First-principles data

compound	case	method	remark	result
β-Si<sub>3</sub>N<sub>4</sub>(0001) (6.0 NH<sub>2</sub>/nm², 6.0 NH/nm²)	Si atom (in Cl4H3N2Si2; bonded to N, Cl and Si, and to N of the surface) of the adsorbed product of the step N-Si(SiCl3)Cl2* + N2H4 → N-Si(SiCl3)Cl(NHNH2)* + HCl (earlier: Si2Cl6 binds at N-H and loses Cl as HCl; SiCl3 = trichlorosilyl), 0.67 nm⁻² coverage	HSE06 ΔSCF on r2SCAN+rVV10 geometries	not checked against measurements; the product may have lower forms	core-level Si 2p3/2 binding-energy shift (relative to Si bonded to 3 Cl and Si in gaseous Si2Cl6) -3.21 eV
a-SiO<sub>2</sub> functionalized with OH at 4.1 groups/nm²	Si atom (in F2Si; bonded to 2 F, and to 2 O of the surface) of the adsorbed product of the step O-H* + O-SiF3* → (O)2SiF2* + HF (earlier: SiF4 binds at O-H and loses F as HF), 0.69 nm⁻² coverage	HSE06 ΔSCF on r2SCAN+rVV10 geometries	not checked against measurements; one small patch, and a learned potential made the glass; the surface is metastable, as it has a lower form; the product may have lower forms	core-level Si 2p3/2 binding-energy shift (relative to Si bonded to 4 F in gaseous SiF4) -1.82 eV
clean monoclinic HfO<sub>2</sub>(-111) slab	Si atom (bonded to O and 3 C) of intact adsorbed SiMe3(OMe), 0.76 nm⁻² coverage	PBEsol ΔSCF on r2SCAN+rVV10 geometries	not checked against measurements	core-level Si 2p3/2 binding-energy shift (relative to Si bonded to O and 3 C in gaseous SiMe3(OMe)) 0.43 eV